freestanding (010)-oriented Hf0.5Zr0.5O2 thin film 6 cation layers thick, cut from the ferroelectric orthorhombic Pca2_1 phase, polar axis c, Hf and Zr in alternate planes, with 1 HF taken up on each face per 27 Å² cell; r2SCAN+rVV10 (remark: not checked against measurements; the bare film is only metastable); energy of adsorption on the initially bare film, per HF (negative when energetically favoured) -2.505 eV